Calculated properties

| Formula | Space group | Method | Density ρ [g/cm^3] | Mean NN distance [Å] | a-axis lattice constant [Å] | Cell length c [Å] | avg. NN distance at the Zn site (6 neighbors) [Å] |
|---|---|---|---|---|---|---|---|
| ZnHg2SSe2 | #156 | r2SCAN meta-GGA | 8.561 | 2.727 | 3.886 | 9.736 | 2.644 |